DFT results

compound; space group; case; theory; remark; maximum binding energy among the configurations examined (attraction positive) [eV]
molybdenum; Im-3m; Ru_Mo-N_i pair, 108 atoms in the defect-free supercell; r2SCAN; "not checked against measurements; the interaction reaches far, so further shells and periodic images may matter"; 0.241